cubic sodium bismuthide, temperature: 300; PET-OMAD, anharmonic (SCPH), static frequency at 300 K (on a structure that the potential relaxed and DFT didn't); static frequency of the lowest optical mode at Γ at 300 K by SCPH in a learned potential 74 cm⁻¹
Ag2 Ba1 Si1 Te4 in I222, temperature: 300; PET-OMAD, anharmonic (SCPH), static frequency at 300 K (on a structure that the potential relaxed and DFT didn't); static frequency of the lowest optical mode at Γ at 300 K by SCPH in a learned potential 18 cm⁻¹
F6 Pb2 Ra1 in Immm, temperature: 300; PET-MAD, anharmonic (SCPH), static frequency at 300 K, on a structure that the potential relaxed and DFT didn't; static frequency of the lowest optical mode at Γ at 300 K by SCPH in a learned potential 40 cm⁻¹
monoclinic GaAlO3 in C2/m, temperature: 300; PET-MAD, anharmonic (SCPH), static frequency at 300 K, on a structure that the potential relaxed and DFT didn't; static frequency of the lowest optical mode at Γ at 300 K by SCPH in a learned potential 120 cm⁻¹
K2Dy3O(BO3)3 in Cm, temperature: 300; PET-OMat, anharmonic (SCPH), static frequency at 300 K, on a structure that the potential relaxed and DFT didn't; static frequency of the lowest optical mode at Γ at 300 K by SCPH in a learned potential 49 cm⁻¹
Ag1 Ge1 I3 in P6322, temperature: 300; PET-OMAD, anharmonic (SCPH), static frequency at 300 K (on a structure that the potential relaxed and DFT didn't); static frequency of the lowest optical mode at Γ at 300 K by SCPH in a learned potential 13 cm⁻¹
Na2SbAsSe4 in P1, temperature: 300; PET-MAD, anharmonic (SCPH), static frequency at 300 K, on a structure that the potential relaxed and DFT didn't; static frequency of the lowest optical mode at Γ at 300 K by SCPH in a learned potential 44 cm⁻¹
Tl2ICl in Fm-3m, temperature: 300; PET-OMAD, anharmonic (SCPH), static frequency at 300 K (on a structure that the potential relaxed and DFT didn't); static frequency of the lowest optical mode at Γ at 300 K by SCPH in a learned potential 37 cm⁻¹
Al1 Li1 O4 Si1 in I-4, temperature: 300; PET-MAD, anharmonic (SCPH), static frequency at 300 K, on a structure that the potential relaxed and DFT didn't; static frequency of the lowest optical mode at Γ at 300 K by SCPH in a learned potential 227 cm⁻¹
Ge1 S1 Y2 in R-3m, temperature: 300; PET-OMAD, anharmonic (SCPH), static frequency at 300 K, on a structure that the potential relaxed and DFT didn't; static frequency of the lowest optical mode at Γ at 300 K by SCPH in a learned potential 133 cm⁻¹
ScTaO4 in I41md, temperature: 300; PET-OMAD, anharmonic (SCPH), static frequency at 300 K (on a structure that the potential relaxed and DFT didn't); static frequency of the lowest optical mode at Γ at 300 K by SCPH in a learned potential 92 cm⁻¹
cesium germanium iodide (CsGeI3) in P63/mmc, temperature: 300; PET-OMAD, anharmonic (SCPH), static frequency at 300 K (on a structure that the potential relaxed and DFT didn't); static frequency of the lowest optical mode at Γ at 300 K by SCPH in a learned potential 17 cm⁻¹
F6 Na1 Ni1 Rb1 in R3m, temperature: 300; PET-OMat, anharmonic (SCPH), static frequency at 300 K (on a structure that the potential relaxed and DFT didn't); static frequency of the lowest optical mode at Γ at 300 K by SCPH in a learned potential -5 cm⁻¹
K1 Si1 Y1 in P4/nmm, temperature: 300; PET-OMAD, anharmonic (SCPH), static frequency at 300 K, on a structure that the potential relaxed and DFT didn't; static frequency of the lowest optical mode at Γ at 300 K by SCPH in a learned potential 53 cm⁻¹
BaSn4Te5 in Immm, temperature: 300; PET-OMAD, anharmonic (SCPH), static frequency at 300 K (on a structure that the potential relaxed and DFT didn't); static frequency of the lowest optical mode at Γ at 300 K by SCPH in a learned potential 13 cm⁻¹
Cs2 I6 Po1 in Fm-3m, temperature: 300; PET-MAD, anharmonic (SCPH), static frequency at 300 K (on a structure that the potential relaxed and DFT didn't); static frequency of the lowest optical mode at Γ at 300 K by SCPH in a learned potential 14 cm⁻¹
cesium iodide (CsI) in Fm-3m, temperature: 300; PET-OMAD, anharmonic (SCPH), static frequency at 300 K (on a structure that the potential relaxed and DFT didn't); static frequency of the lowest optical mode at Γ at 300 K by SCPH in a learned potential 52 cm⁻¹
Bi1 Cs1 F4 in R-3m, temperature: 300; PET-OMAD, anharmonic (SCPH), static frequency at 300 K (on a structure that the potential relaxed and DFT didn't); static frequency of the lowest optical mode at Γ at 300 K by SCPH in a learned potential 13 cm⁻¹
chalcopyrite BeSnAs2, temperature: 300; PET-MAD, anharmonic (SCPH), static frequency at 300 K, on a structure that the potential relaxed and DFT didn't; static frequency of the lowest optical mode at Γ at 300 K by SCPH in a learned potential 87 cm⁻¹
MgSn4Te5 in I4/m, temperature: 300; PET-OMAD, anharmonic (SCPH), static frequency at 300 K (on a structure that the potential relaxed and DFT didn't); static frequency of the lowest optical mode at Γ at 300 K by SCPH in a learned potential 38 cm⁻¹
CuScS2 in R-3m, temperature: 300; PET-MAD, anharmonic (SCPH), static frequency at 300 K, on a structure that the potential relaxed and DFT didn't; static frequency of the lowest optical mode at Γ at 300 K by SCPH in a learned potential 72 cm⁻¹
Ca1 Ir4 Y1 in F-43m, temperature: 300; PET-OMAD, anharmonic (SCPH), static frequency at 300 K (on a structure that the potential relaxed and DFT didn't); static frequency of the lowest optical mode at Γ at 300 K by SCPH in a learned potential 77 cm⁻¹
Na2AuBi in Cmcm, temperature: 300; PET-OMAD, anharmonic (SCPH), static frequency at 300 K (on a structure that the potential relaxed and DFT didn't); static frequency of the lowest optical mode at Γ at 300 K by SCPH in a learned potential 40 cm⁻¹
CuSn3SbTe5 in R3m, temperature: 300; PET-OMAD, anharmonic (SCPH), static frequency at 300 K (on a structure that the potential relaxed and DFT didn't); static frequency of the lowest optical mode at Γ at 300 K by SCPH in a learned potential 28 cm⁻¹